Simulation summary

Cleavage fracture on a (10-10) plane decorated with Y_Al substitutional defects in hexagonal Al1 N1 (space group P63mc, no. 186) (wurtzite, 1.62 Y atoms/nm² (1 per 4 primitive surface cells), charge-neutral supercell, cleaved across an interlayer spacing of 1.79 Å, both faces terminated by Al and N) was studied in r²SCAN (remark: not checked against measurements; may depend on the slab's thickness), where its change in the relaxed work of separation per Y atom (its segregation energy from the crystal to the new surface, negative if it embrittles) equals -2.23 eV, its relative change in the relaxed work of separation (from the pure crystal's) equals -11.9 % and its relaxed work of separation (both faces together) equals 4.27 J/m².